DFT results

## ordered Hf$_{0.75}$Ti$_{0.25}$C (Pmmm)
PET-OMAD-S (machine-learned potential) results
atomic volume: 11.7 Å^3/atom